- OH-terminated α-cristobalite SiO2(101) bearing 4.9 single Si–OH groups per square nanometer, adsorbed product of the step O-AlMe(OiPr)* + H2O → O-Al(OH)(OiPr)* + CH4 (earlier: AlMe2(OiPr) monomer binds at O-H and loses Me as CH4), at a coverage of 0.61/nm²: r2SCAN on r2SCAN+rVV10 geometries (remark: the product may have lower forms) adsorption-induced vacuum level shift ΔE_vac (relative to the surface without adsorbate) -0.11 eV
- am-Al2O3 with a surface OH concentration of 7.2 per nm², intact adsorbed InCl3, at a coverage of 0.90/nm²: r2SCAN on r2SCAN+rVV10 geometries (remark: one small patch, and a learned potential made the glass; the surface is metastable, as it has a lower form; a bond of the surface opens) adsorption-induced vacuum level shift ΔE_vac (relative to the surface without adsorbate) 1.10 eV
- hydroxylated m-HfO2(-111) slab with 2.3 singly coordinated and 2.3 bridge-bonded OH groups per nm² of surface, reacted hexafluoroacetylacetone (enol) (split into C5HF6O2 (on Hf) and H (on O)), at a coverage of 0.76/nm²: r2SCAN on r2SCAN+rVV10 geometries (remark: other products may be lower) adsorption-induced vacuum level shift ΔE_vac (relative to the surface without adsorbate) -0.06 eV
- clean Si(100)-p(2×2) with buckled dimers, reacted MeSH (split into CH3S (on Si) and H (on Si)), at a coverage of 0.85/nm²: r2SCAN on r2SCAN+rVV10 geometries (remark: other products may be lower) adsorption-induced vacuum level shift ΔE_vac (relative to the surface without adsorbate) -0.07 eV
- amorphous Si3N4 with 4.3 F and 4.3 NH per nm², reacted H2O (split into OH (on Si) and H (on N)), at a coverage of 0.86/nm²: r2SCAN on r2SCAN+rVV10 geometries (remark: one small patch, and a learned potential made the glass; the surface is metastable, as it has a lower form; other products may be lower) adsorption-induced vacuum level shift ΔE_vac (relative to the surface without adsorbate) -0.47 eV